First-principles data

Ag2NiCl4 (Cmmm, no. 65) / PBE / maximum on-site magnetic moment: 1.49 μB / saturation magnetic polarisation Js: 0.00 T / E(lowest non-FM order) − E(FM): -2 meV per magnetic atom